Simulation summary

amorphous InGaZnO4, O atom (neighbours Ga at 1.91 Å (which has 5 O), In at 2.11 Å (5 O), In at 2.15 Å (6 O); 2.41 Å from the defect) at an O vacancy (charge 0; the missing O was bonded to 1 In and 3 Ga; nearest metals Ga at 1.8 Å, Ga at 2.3 Å, Ga at 2.3 Å, In at 2.4 Å and Ga at 3.6 Å) by LAK with a full core hole on r2SCAN geometries (remark: such values missed their lab check; a learned potential made the glass; it may ionize in a larger cell) → O K-edge XAS onset shift vs. the same atom in the defect-free structure -0.28 eV, shift in the center of gravity of the O K-edge absorption relative to the same atom without the defect -0.02 eV